1. Co₅Pd in Cmmm: r2SCAN resistivity × MFP, worst axis 8.21 ×10⁻¹⁶ Ω m², spin polarization of the current 48 %
2. RhPt₅Zn₄ in P4/mmm: r2SCAN resistivity × MFP, worst axis 17.9 ×10⁻¹⁶ Ω m², spin polarization of the current 25 %